Au2CuPd6Zn3 [Cmmm], 20 GPa
functional: r2SCAN+SOC
atomic volume: 13 A^3/atom